rev-vdW-DF2//r²SCAN+rVV10 gives a full inhibitor layer of benzoic acid (bound by PhCOOH + OH* → C7H5O2* + H2O) on amorphous HfO₂ surface with an OH density of 6.7 nm⁻² (in-plane cell area 1.19 nm², areal density of 5.0 molecules/nm²) (remark: r2SCAN+rVV10 missed its lab check on layers' densities and losses; one patch of a glass that a learned potential made) a mean ΔE_rxn per molecule of -0.53 eV.